First-principles data

Task: estimate the HSE result for Pt7Al (Fm-3m) (at 4 GPa) (remark: doubtful).
Answer: D(E) averaged from about 0.2 eV below to about 0.2 eV above EF 0.847 states/eV per atom